Calculated properties

When a surface Ir atom (bonded to 9 Ir, and to Cl of the adsorbate; 1.2 Å below the adsorbate-free surface's top heavy atom; one of 2 alike) beside intact adsorbed WCl5 on (111) surface of iridium with 25% of its fcc hollows occupied by oxygen in a 2×2 superstructure (surface concentration Γ = 0.98 nm⁻²) is calculated with r2SCAN on r2SCAN+rVV10 geometries (remark: a bond of the surface opens), the ground-state q_Bader(Ir) is 0.09 e, the Ir Bader charge (core-hole state, incl. hole charge) is -0.08 e and the max–min spread in initial-state Ir 4f7/2 chemical shifts among like atoms is 0.23 eV.